DFT results

Yb5Si3(10-11) (P6_3/mcm, No. 193), 7.1 Å thick film by HISS (remark: doubtful: the cells may differ in a second way, such as a distortion that only some of them made, so their differences needn't come from the stated change) => workfunction 3.27 eV
Pd2ZnIn(110) (Fm-3m, No. 225), 11.1 Å thick film by DFT-LDA => surface energy 1.25 J/m²